According to DFT-PBEsol, Mg$_2$CdZn$_3$O$_6$ (Pmmm) (biaxial ε$_∥$ = +0.8%, (001) plane) has an energy relative to the unstrained cell of 1.144 meV/atom and a mean in-plane stress, positive in tension of 2.404 GPa.
At the DFT-PBEsol level, VO2 (I4/mmm) (-1% biaxial strain in the (100) plane) shows a density of states within about 0.4 eV of the Fermi level of 0.512 states/eV per atom, a spin polarisation near the Fermi level of 43.58 %, a largest spin moment on one atom of 0.706 μB, an energy relative to the unstrained cell of 0.549 meV/atom and a mean in-plane stress, positive in tension of -0.328 GPa.